{"formula": "tetragonal SrPd4Zn8", "sg": "#139", "xc": "r2SCAN", "ρλ product along the least favorable axis [×10⁻¹⁶ Ω m²]": 21.8}
{"formula": "tetragonal CaLa2Au2", "sg": "#127", "xc": "r2SCAN", "ρλ product along the least favorable axis [×10⁻¹⁶ Ω m²]": 17.7}
{"formula": "tetragonal LaMgZr2", "sg": "#99", "xc": "r2SCAN", "ρλ product along the least favorable axis [×10⁻¹⁶ Ω m²]": 28.1}
{"formula": "rhombohedral AuSb2Te", "sg": "#166", "xc": "r²SCAN+rVV10", "ρλ product along the least favorable axis [×10⁻¹⁶ Ω m²]": 8.99}
{"formula": "tetragonal TiVH4", "sg": "#123", "xc": "r2SCAN", "ρλ product along the least favorable axis [×10⁻¹⁶ Ω m²]": 28.3, "spin polarization P of the electric current [%]": 25}
{"formula": "orthorhombic Fe4NiPt", "sg": "#47", "xc": "r2SCAN", "ρλ product along the least favorable axis [×10⁻¹⁶ Ω m²]": 12.0, "spin polarization P of the electric current [%]": 65}
{"formula": "tetragonal TaNb4Cu4Si4", "sg": "#87", "xc": "r2SCAN", "ρλ product along the least favorable axis [×10⁻¹⁶ Ω m²]": 31.9}
{"formula": "tetragonal VNi12Sb3", "sg": "#123", "xc": "r2SCAN", "ρλ product along the least favorable axis [×10⁻¹⁶ Ω m²]": 20.8, "spin polarization P of the electric current [%]": 29}
{"formula": "monoclinic CaMg2In8", "sg": "#12", "xc": "r2SCAN", "ρλ product along the least favorable axis [×10⁻¹⁶ Ω m²]": 14.5}
{"formula": "tetragonal TaMo4", "sg": "#139", "xc": "r2SCAN", "ρλ product along the least favorable axis [×10⁻¹⁶ Ω m²]": 11.0}
{"formula": "rhombohedral Pd2PtBi2", "sg": "#166", "xc": "r2SCAN", "ρλ product along the least favorable axis [×10⁻¹⁶ Ω m²]": 14.6}
{"formula": "rhombohedral Sr2IrAl", "sg": "#160", "xc": "r²SCAN+rVV10", "ρλ product along the least favorable axis [×10⁻¹⁶ Ω m²]": 26.8}
{"formula": "orthorhombic La3YSb2", "sg": "#71", "xc": "r²SCAN+rVV10", "ρλ product along the least favorable axis [×10⁻¹⁶ Ω m²]": 42.7, "spin polarization P of the electric current [%]": 48}
{"formula": "tetragonal Hf3Co2Ru", "sg": "#123", "xc": "r2SCAN", "ρλ product along the least favorable axis [×10⁻¹⁶ Ω m²]": 22.8, "spin polarization P of the electric current [%]": 33}
{"formula": "orthorhombic La2Cu2In", "sg": "#65", "xc": "r2SCAN", "ρλ product along the least favorable axis [×10⁻¹⁶ Ω m²]": 21.2}
{"formula": "monoclinic NiPd3Sn6", "sg": "#14", "xc": "r2SCAN", "ρλ product along the least favorable axis [×10⁻¹⁶ Ω m²]": 24.6}
{"formula": "rhombohedral VMnCo4Si2", "sg": "#166", "xc": "r2SCAN", "ρλ product along the least favorable axis [×10⁻¹⁶ Ω m²]": 26.5, "spin polarization P of the electric current [%]": 100}
{"formula": "monoclinic Sr3AgBi3", "sg": "#12", "xc": "r²SCAN+rVV10", "ρλ product along the least favorable axis [×10⁻¹⁶ Ω m²]": 391}
{"formula": "orthorhombic MnCu6Zn5", "sg": "#71", "xc": "r2SCAN", "ρλ product along the least favorable axis [×10⁻¹⁶ Ω m²]": 11.6, "spin polarization P of the electric current [%]": 39}
{"formula": "orthorhombic BaMg5Ge2", "sg": "#71", "xc": "r2SCAN", "ρλ product along the least favorable axis [×10⁻¹⁶ Ω m²]": 80.8}
{"formula": "BaAu8Zn4", "sg": "I4/mmm", "xc": "r2SCAN", "ρλ product along the least favorable axis [×10⁻¹⁶ Ω m²]": 18.7}
{"formula": "orthorhombic Sr3Cu9Ga2", "sg": "#71", "xc": "r2SCAN", "ρλ product along the least favorable axis [×10⁻¹⁶ Ω m²]": 40.4}
{"formula": "trigonal Ba6AuN", "sg": "#162", "xc": "r²SCAN+rVV10", "ρλ product along the least favorable axis [×10⁻¹⁶ Ω m²]": 50.6, "spin polarization P of the electric current [%]": -20}
{"formula": "monoclinic Cu2Au7Ga2", "sg": "#12", "xc": "r2SCAN", "ρλ product along the least favorable axis [×10⁻¹⁶ Ω m²]": 13.0}